Compound	Case	Method	Remark	Result
surface step AlH(CH₃)₂Cl* + ScCl₂* → Al(CH₃)₂Cl* + ScHCl₂* on the Al/Sc-terminated (111) face of Al₃Sc	-	rev-vdW-DF2	this method missed its lab check; the barrier may be too low, as DFT didn't follow the whole path; a lower minimum lies just before the saddle; the top lies below the separated reactants or products	barrier height from the separately adsorbed reactants -0.15 eV
the reaction SiH3OCH(CH2N(CH3)2)(CH3)* → dmap* + SiH3* on Ni(111)	dmap: 1-dimethylamino-2-propoxide	optB88-vdW//rev-vdW-DF2	the same calculation in rev-vdW-DF2 missed its lab check; the path may rise further; it probably has a faster way to split; only an estimate, as no saddle converged; further bonds break past the saddle	forward activation barrier from the adsorbed reactant 0.16 eV; apparent activation barrier, referenced to the gas-phase reactant -0.77 eV